First-principles data

SiAsH in R-3 was studied in DFT-HSE06, where its calculated minimum direct band gap equals 3.09 eV.